Calculated properties

CuPt-ordered Ga2AsSb (space group R3m), (11-20) surface, 4.2 Å film; PBE; electron affinity: 3.84 eV
Al2BaTe4(100) slab (space group I422), 16.9 Å film; PBEsol; electron affinity: 3.73 eV
MgO (space group F-43m), (110) surface, 6.4 Å film; HSE06@PBE; electron affinity: 2.36 eV [experiment: MgO (Fm-3m): electron affinity 1 eV]
ScInN2, (010) film, about 9 Å thick; PBE; electron affinity: 2.67 eV
epsilon-GaTe (space group P-6m2), sheet, 1 layer; LDA; electron affinity: 3.98 eV
Hg3SSeTe(11-20) slab (space group P3m1), 8.9 Å film; HSE06; electron affinity: 4.44 eV
rhombohedral BiI3 (space group R-3), 2D form, 1 layer; HSE06@PBE; electron affinity: 3.69 eV
ordered Hf0.25Zr0.25Ti0.5O2(100) slab (space group Imm2), 10.1 Å film; HSE03; electron affinity: 4.94 eV
LiAgCl2(10-10) slab (space group R-3m), 8.6 Å film; r2SCAN; electron affinity: 3.74 eV
ordered Ga0.5Al0.5Sb0.25As0.75(11-20) slab (space group R3m), 4.1 Å film; LDA; electron affinity: 3.76 eV
ordered SnS1.5Se0.5 (space group Pm), 2D form, 2 layers; PBE+D3 (remark: doubtful); electron affinity: 5.46 eV
BiNa3O4(100) slab (space group I-42m), 10.5 Å film; r2SCAN; electron affinity: 4.81 eV